DFT results

Q: What does r2SCAN meta-GGA give for In$_\text{Ge}$ in rhombohedral NaLiGeTeO$_{6}$ (R3) (1 out of 4)?
A: The substitutional energy is 2.75 eV.

Task: estimate the GGA-PBEsol result for a neutral In vacancy (next to 1 As, 2 P and 1 Sb) in In6P4SbAs (C222) (24-atom cell, from the pure elements) (remark: doubtful: it relaxed to a cell whose proportions differ from the given one's by over 8%).
Answer: E$_{f}$ 2.43 eV

Task: estimate the r²SCAN+D3(BJ) result for a two-dimensional (2D) nanosheet of monoclinic In$_{2}$TeSe (Cm) (thickness 1 layer).
Answer: formation energy per atom -0.49 eV atom⁻¹

Task: estimate the HSE06 hybrid DFT result for the (11-20) surface of In2PSb (P3m1) (4.4 Å film).
Answer: electron affinity (EA) 3.38 eV

Task: estimate the r2SCAN meta-GGA result for a two-dimensional (2D) nanosheet of InAlGaSe$_{2}$S.
Answer: calculated band gap E$_{g}$ 2.36 eV

Q: What does r2SCAN meta-GGA give for monoclinic In$_{4}$B$_{2}$P$_{3}$As$_{3}$ (Cm)?
A: The formation energy per atom is -0.13 eV atom⁻¹.

Task: estimate the DFT-LDA result for neutral V$_\text{Te}$ in trigonal tellurium (27-atom supercell, referenced to the pure elements) (remark: doubtful: it includes the strain energy of another functional's geometry).
Answer: E$_{f}$ 0.82 eV
As measured, Te (P3121) has a vacancy formation energy of 0.8 eV (single crystal, approximate, from quenched-in acceptor concentration attributed to vacancies, quenching).

Q: What does GGA-PBE give for hexagonal Li$_{5}$Mg (P$\bar{6}$2m)?
A: The electronic density of states near the Fermi level (within about 0.4 eV) is 0.447 states/eV per atom, the unscreened plasma energy averaged over polarisation directions is 5.919 eV, the intraband plasma frequency ω$_{p}$ (E ∥ ab) is 5.737 eV, the ω$_{p}$ ∥ c is 6.268 eV, the direction-averaged ρλ is 11.16 10⁻¹⁶ Ω m² and the in-plane ρλ product is 11.60 10⁻¹⁶ Ω m².

Task: estimate the GGA-PBE result for the rhombohedral PtIr (11$\bar{2}$0) surface (R$\bar{3}$m) (8.2 Å thick film).
Answer: electronic density of states near the Fermi level (within about 0.2 eV) 1.405 states/eV per atom

Task: estimate the AM05 result for the trigonal GeSiCSn (11$\bar{2}$0) surface (P3m1) (7.4 Å thick film) (remark: doubtful: it includes the strain energy of another functional's geometry).
Answer: surface formation energy 0.89 J/m2

Task: estimate the DFT-LDA result for tetragonal SnSi$_{2}$ (I4$_{1}$/amd).
Answer: electronic density of states near the Fermi level (within about 0.2 eV) 0.329 states/eV per atom

Q: What does r2SCAN meta-GGA give for monoclinic Ta$_{2}$Nb$_{4}$CN$_{2}$ (C2)?
A: The average bond length from Ta to its 3 closest atoms is 2.161 angstrom and the average bond length from Nb to its 3 closest atoms is 2.174 angstrom.